Computed values

Q: What does DFT (r2SCAN) give for the (131) surface of Ta3MoNi2 (Fmm2) (no spin)?
A: The surface formation energy is 2.79 J m⁻².

Task: estimate the DFT (r2SCAN) result for Cr2VBO6(100) (P-1).
Answer: surface formation energy 1.57 J m⁻²

Task: estimate the DFT (r2SCAN) result for Sr2IrTaO6(101) (P21/c) (remark: may be polar).
Answer: surface formation energy 1.70 J m⁻²

Q: What does DFT (r2SCAN) give for Sc2Fe3Al(20-23) (P63/mmc)?
A: The surface formation energy is 1.93 J m⁻².

Task: estimate the r²SCAN+rVV10 result for AuHg2(11-26) (P63/mmc) (remark: perhaps lowered by a distortion).
Answer: surface formation energy 0.50 J m⁻²

Task: estimate the DFT (PBEsol) result for UPt3(0001) (P63/mmc).
Answer: surface formation energy 1.53 J m⁻²

Q: What does DFT (r2SCAN) give for Ca2Ag2InV3O12(130) (Cc) (remark: perhaps lowered by a distortion)?
A: The surface formation energy is 0.76 J m⁻².

Q: What does DFT (r2SCAN) give for Ca5La2Ti8O24(010) (Pm)?
A: The surface formation energy is 1.15 J m⁻².

Q: What does DFT (r2SCAN) give for Sr2PaN3(103) (Fddd)?
A: The surface formation energy is 0.74 J m⁻².

Task: estimate the DFT (r2SCAN) result for Ac2GaAlO6(310) (P4/mmm).
Answer: surface formation energy 1.48 J m⁻²

Q: What does DFT (r2SCAN) give for Ti2WAl(210) (Fm-3m)?
A: The surface formation energy is 2.53 J m⁻².

Task: estimate the DFT (r2SCAN) result for CuTi4S8(100) (F-43m).
Answer: surface formation energy 0.36 J m⁻²

Q: What does DFT (r2SCAN) give for Mn2Fe7Si3(001) (P-1)?
A: The surface formation energy is 1.82 J m⁻².

Task: estimate the DFT (r2SCAN) result for CaAs2O6(11-1) (C2/c).
Answer: surface formation energy 0.62 J m⁻²

Q: What does DFT (r2SCAN) give for CaTe(11-24) (P63/mmc)?
A: The surface formation energy is 0.54 J m⁻².

Q: What does DFT (r2SCAN) give for Sc2MgCu2(201) (P4/mbm)?
A: The surface formation energy is 1.31 J m⁻².

Q: What does DFT (r2SCAN) give for In4Hf9N6(0001) (P-6m2)?
A: The surface formation energy is 0.95 J m⁻².

Task: estimate the DFT (r2SCAN) result for Lu5MgHf2N8(110) (C2/m).
Answer: surface formation energy 1.37 J m⁻²

Task: estimate the DFT (r2SCAN) result for Mo3GaSi5(13-1) (C2).
Answer: surface formation energy 2.10 J m⁻²

Q: What does r²SCAN+U+rVV10 give for Ca2Ni3O8(201) (C2/m) (non-spin-polarized)?
A: The surface formation energy is 1.75 J m⁻².

Task: estimate the DFT (PBEsol) result for ZrRh2Bi(213) (I4/mmm).
Answer: surface formation energy 1.25 J m⁻²

Task: estimate the DFT (r2SCAN) result for Sr3Sc2Te2O12(11-20) (R-3) (remark: may be polar).
Answer: surface formation energy 1.58 J m⁻²

Q: What does DFT (r2SCAN) give for Si2ON2(501) (Imm2)?
A: The surface formation energy is 2.45 J m⁻².

Q: What does DFT (r2SCAN) give for Ba2HfTaO6(0001) (P-3m1)?
A: The surface formation energy is 1.39 J m⁻².

Q: What does DFT (r2SCAN) give for the (131) surface of Sc2Hf3MoN6 (C2/m)?
A: The surface formation energy is 1.57 J m⁻².

Task: estimate the DFT (r2SCAN) result for Ga4RhN5(201) (P-4m2).
Answer: surface formation energy 1.76 J m⁻²

Q: What does DFT (r2SCAN) give for the (100) surface of LaNdWO6 (I41cd)?
A: The surface formation energy is 0.92 J m⁻².

Task: estimate the r²SCAN+U result for La2NiHfO6(11-1) (P21/c).
Answer: surface formation energy 1.38 J m⁻²

Task: estimate the DFT (r2SCAN) result for La4O5Te(103) (I-4m2) (remark: may be polar).
Answer: surface formation energy 0.78 J m⁻²

Task: estimate the DFT (r2SCAN) result for the (110) surface of Ti7O13 (C2/m).
Answer: surface formation energy 0.77 J m⁻²

Q: What does DFT (r2SCAN) give for GaNb3O6(0001) (P63/mcm)?
A: The surface formation energy is 0.53 J m⁻².

Task: estimate the r²SCAN+rVV10 result for Na5WSbSe8(010) (C2).
Answer: surface formation energy 0.24 J m⁻²